Simulation summary

## Sr<sub>2</sub>InSn<sub>2</sub> in P4/mnc
r2SCAN results
mean Bader basin volume V<sub>Bader</sub> of Sr: 21.7 Å³
mean Bader basin volume V<sub>Bader</sub> of In: 36.5 Å³
mean Bader basin volume V<sub>Bader</sub> of Sn: 40.7 Å³

## Sr<sub>2</sub>CrNpS<sub>6</sub> in P2<sub>1</sub>/c
r2SCAN results
mean Bader basin volume V<sub>Bader</sub> of Sr: 18.7 Å³
mean Bader basin volume V<sub>Bader</sub> of Cr: 9.8 Å³
mean Bader basin volume V<sub>Bader</sub> of Np: 17.9 Å³
mean Bader basin volume V<sub>Bader</sub> of S: 27.4 Å³